Calculated properties

Si: silicon with 1 B added and 2 Si removed, structure 50a811
functional: PBEsol
relative energy (starting structure = 0): -2.80 eV